Computed values

- cubic SiC (silicon carbide) (F-43m, cubic), substitutional N on the Si site at the Si-core 90° Shockley partial, Burgers vector 1/6⟨112⟩, line along ⟨110⟩, glide plane (111), core structure: glide set, with the double-period reconstruction, one defect per 12.3 Å of line: r²SCAN (remark: this method missed its lab check in Si; the core shifts or is rebuilt, so it depends on the defects' spacing) defect–dislocation interaction energy, attraction counted as positive, Fermi energy 0.52 eV above the valence band edge 2.94 eV, defect–dislocation interaction energy, attraction counted as positive, Fermi energy 1.72 eV above the valence band edge 3.55 eV
- cubic Ge (germanium) (Fd-3m, cubic), Ge-site Pt impurity at the 30-degree Shockley partial dislocation, Burgers vector 1/6⟨112⟩, line along ⟨110⟩, glide plane (111), core structure: glide set, with its core atoms paired along the line, one defect per 16.1 Å of line: r²SCAN (remark: this method missed its lab check in Si) defect–dislocation interaction energy, attraction counted as positive, Fermi energy 0.09 eV above the valence band edge 0.92 eV, defect–dislocation interaction energy, attraction counted as positive, Fermi energy 0.23 eV above the valence band edge 0.98 eV
- Si (Fd-3m), interstitial Pd at the 90° Shockley partial, Burgers vector 1/6⟨112⟩, line along ⟨110⟩, glide plane (111), core structure: glide set, with the single-period reconstruction, one defect per 15.4 Å of line: r²SCAN (remark: this method missed its lab check; the clean core has a lower form, which was corrected for) E_b to the dislocation (q = 0, E_b > 0 attractive) 0.85 eV
- cubic GaAs (gallium arsenide) (F-43m, cubic), Sb_As substitutional defect in the As core of a 60° full dislocation, Burgers vector 1/2⟨110⟩, line along ⟨110⟩, glide plane (111), core structure: glide set, with a 5/7 ring and a single period, one defect per 16.0 Å of line: r²SCAN (remark: this method missed its lab check in Si) defect–dislocation interaction energy, attraction counted as positive, Fermi energy 0.16 eV above the valence band edge 0.44 eV, defect–dislocation interaction energy, attraction counted as positive, Fermi energy 0.72 eV above the valence band edge 0.38 eV